First-principles data

We ran HSE06 hybrid DFT on a neutral O vacancy (site 1 of 8) in CdZnGeO4 [Cm] (28-atom simulation cell) and found that its computed largest spacing between adjacent energy levels near the Fermi level is 1.662 eV and its computed HOMO-LUMO gap is 1.662 eV.
We ran HSE06 hybrid DFT on a Rb dopant on a Ba site (6-fold site) in Ba2Ca2PBiO [I4mm] (sublattice concentration 1/10) and found that its computed largest spacing between adjacent energy levels near the Fermi level is 0.968 eV and its computed HOMO-LUMO gap is 0.000 eV.